DFT results

Crystal  Space group  Case  Functional  Remark  Result
spinel trisilicon tetranitride  -  under 6 GPa  PBEsol  doubtful  hole mass (harmonic mean over directions) 0.779 m_e
trigonal Ga<sub>2</sub>InN<sub>3</sub>  P3m1, trigonal  -  PBEsol  -  calculated smallest direct gap 0.303 eV